First-principles data

Formula & Space group & System & Method & Result \\
\hline
HfTa$_2$CrC$_4$ & C2/m, #12 & - & r2SCAN & density of states N(E) averaged over approximately E$_F$ ± 0.2 eV 0.171 states/eV per atom; spin polarization near E$_F$ -44.96 %; highest spin magnetic moment among all atomic sites 2.405 μB \\
Al$_2$Au$_2$Sn & P3m1, #156 & lattice fixed to that of Ga$_2$Au$_2$Sn & r2SCAN & density of states N(E) averaged over approximately E$_F$ ± 0.2 eV 0.410 states/eV per atom \\
Cu$_2$HgGeSeTe$_3$ & Cm, #8 & -2.4% biaxial strain parallel to (001) & r2SCAN & density of states N(E) averaged over approximately E$_F$ ± 0.2 eV 0.054 states/eV per atom; elastic strain energy 6.461 meV atom⁻¹; mean biaxial stress (tension positive) -1.581 GPa \\
Ir2AgRu4 & Imm2 & - & PBEsol & density of states N(E) averaged over approximately E$_F$ ± 0.2 eV 0.965 states/eV per atom \\
CaPt2AlSn & P4/nmm & - & PBEsol & density of states N(E) averaged over approximately E$_F$ ± 0.2 eV 0.554 states/eV per atom; c$_{11}$ 113.5 GPa; c$_{12}$ 85.76 GPa; c$_{13}$ 107.6 GPa; c$_{33}$ 168.0 GPa; c$_{44}$ 36.75 GPa \\
La$_4$Hf$_2$O & I4/mmm, #139 & - & vdW-DF & density of states N(E) averaged over approximately E$_F$ ± 0.2 eV 1.159 states/eV per atom \\
PtNb$_2$Se$_6$ & C2/m, #12 & at 2 gigapascals & HLE17 & density of states N(E) averaged over approximately E$_F$ ± 0.2 eV 0.164 states/eV per atom \\
MoIrNi & P21/m & -1.5% biaxial strain in the (001) plane, other dimensions held & LDA & density of states N(E) averaged over approximately E$_F$ ± 0.2 eV 0.728 states/eV per atom \\
TiCo$_5$ & Cm, #8 & -0.75% biaxial strain parallel to (010) & PBEsol & density of states N(E) averaged over approximately E$_F$ ± 0.2 eV 0.978 states/eV per atom; spin polarization near E$_F$ -29.27 %; highest spin magnetic moment among all atomic sites 1.259 μB; elastic strain energy 1.168 meV atom⁻¹; mean biaxial stress (tension positive) -2.267 GPa \\
Ti2S2SeTe & Cm & at 1 GPa & mBEEF & density of states N(E) averaged over approximately E$_F$ ± 0.2 eV 0.272 states/eV per atom \\
Ca$_2$FePbO$_6$ & I4/m, #87 & lattice fixed to that of Sr$_2$FePbO$_6$ & PBEsol & density of states N(E) averaged over approximately E$_F$ ± 0.2 eV 0.295 states/eV per atom; spin polarization near E$_F$ -35.47 %; highest spin magnetic moment among all atomic sites 2.423 μB \\
U2N2Te & I4/mmm & - & LDA & density of states N(E) averaged over approximately E$_F$ ± 0.2 eV 1.700 states/eV per atom; spin polarization near E$_F$ 94.26 %; highest spin magnetic moment among all atomic sites 1.455 μB \\
Zr$_4$Mo$_3$ & C2/m, #12 & - & LDA & density of states N(E) averaged over approximately E$_F$ ± 0.2 eV 1.206 states/eV per atom \\
Pd$_6$Cu$_2$B & Fm$\bar{3}$m, #225 & +3% biaxial strain parallel to (001), zero out-of-plane strain & PBEsol & density of states N(E) averaged over approximately E$_F$ ± 0.2 eV 0.623 states/eV per atom; mean biaxial stress (tension positive) 9.689 GPa \\
IrNi3Ge2Si2 & Pm & +2.4% uniaxial strain along [001], other dimensions held & PBEsol & density of states N(E) averaged over approximately E$_F$ ± 0.2 eV 0.296 states/eV per atom; elastic strain energy 5.634 meV atom⁻¹; stress along the uniaxial loading direction (positive for tension) 5.652 GPa \\
WMo$_3$ & P2/m, #10 & ε = +1.5% along [001], all other strain components zero & BLYP & density of states N(E) averaged over approximately E$_F$ ± 0.2 eV 0.635 states/eV per atom; mean magnitude of the group velocity on the Fermi surface 6.906 10⁵ m/s \\